Computed values

We ran SevenNet-0+D3(BJ) (machine-learned potential) on LiSr₂AsO [P4/mmm] and found that its bulk modulus B is 57 GPa. When Ta3In3Al2 [P-62m] is calculated with HSE06, the bulk modulus B is 131 GPa. When MnGaAl₂ [I4/mmm] is calculated with HSE06 (remark: doubtful), the bulk modulus B is 70 GPa. When ordered Hf₀.₅Ti₁.₅MoPt [I4mm] is calculated with PBEsol, the bulk modulus B is 196 GPa. We ran LDA+U on ZnAl₂TiO₆ [R3] and found that its bulk modulus B is 229 GPa. When Ca₂Rh₃P [R3̄m] is calculated with PET-OMAD-S (machine-learned potential), the bulk modulus B is 128 GPa. We ran CAM-B3LYP+SOC on BaSrCa2Sn2 [Pmn21] and found that its bulk modulus B is 32 GPa. When Ta₂Nb₃Bi [Amm2] is calculated with SevenNet-l3i5 (machine-learned potential) (remark: doubtful: it relaxed to a cell whose proportions differ from the given one's by over 8%), the bulk modulus B is 170 GPa. When VAl [Cmmm] is calculated with PBEsol, the bulk modulus B is 154 GPa. When Ba2ZnAl7 [P-4m2] is calculated with SevenNet-0 (machine-learned potential), the bulk modulus B is 44 GPa. We ran LDA+U on SrMgTi₂O₆ [Fm3̄m] and found that its bulk modulus B is 201 GPa. We ran MACE-MPA-0 (machine-learned potential) on Mg₆HgSe₃Te₄ [R3m] and found that its bulk modulus B is 40 GPa. We ran MACE-MPA-0 (machine-learned potential) on Cu₁₀AgAu [C2/m] and found that its bulk modulus B is 127 GPa. We ran PET-OMat-S (machine-learned potential) on Al₂B₂AsP₃ [Pm] and found that its bulk modulus B is 104 GPa. We ran PET-OMAD-S (machine-learned potential) on Y2AgGe [Amm2] and found that its bulk modulus B is 75 GPa. We ran PBEsol on Ta₂Ru₃Al [P4/mmm] and found that its bulk modulus B is 254 GPa. We ran PET-MAD-S 1.6+D3(BJ) (machine-learned potential) on AgGa₃As₂Se₂ [P4̄m2] and found that its bulk modulus B is 60 GPa. When ordered Sr₀.₅Ca₀.₅LiSn [P3̄m1] is calculated with HSE06, the bulk modulus B is 32 GPa. We ran PBEsol on K₄OBrI [I4mm] and found that its bulk modulus B is 16 GPa. We ran SevenNet-0 (machine-learned potential) on YSc₂In₃Te₆ [C2/m] and found that its bulk modulus B is 29 GPa. When Ta₂RhSi₂ [P4/mbm] is calculated with PBEsol, the bulk modulus B is 233 GPa. We ran PET-OMAD-S (machine-learned potential) on GaAl₂B₂P₅ [Imm2] and found that its bulk modulus B is 107 GPa. We ran MACE-MPA-0 (machine-learned potential) on NaCdClBr₂ [P2₁/m] and found that its bulk modulus B is 14 GPa. When Ag₂TlBiI₄Br₂ [P1] is calculated with PBEsol, the bulk modulus B is 15 GPa. We ran PET-OMat-S (machine-learned potential) on YZr₂N₃ [P3̄m1] and found that its bulk modulus B is 204 GPa. We ran HISS on Ta₃Pt₄Cu [Pmmm] and found that its bulk modulus B is 263 GPa. When CaHgIn₂F₁₀ [P1̄] is calculated with PBEsol, the bulk modulus B is 28 GPa. When Bi2AsSeS [C2/m] is calculated with SevenNet-l3i5 (machine-learned potential), the bulk modulus B is 19 GPa. We ran rVV10 on Y₂H₂Se₃S [Pm] and found that its bulk modulus B is 28 GPa. When SrZrO2Te [P4mm] is calculated with SevenNet-l3i5 (machine-learned potential), the bulk modulus B is 72 GPa. When Ti6Ge2Si [P-62m] is calculated with MACE-MPA-0 (machine-learned potential), the bulk modulus B is 152 GPa. We ran LDA on Sc₃AlPb [Pm3̄m] and found that its bulk modulus B is 54 GPa.